SevenNet-0 (machine-learned potential) gives MgCdO2 (space group P-4m2) an E<sub>f</sub> of -1.8 eV/atom.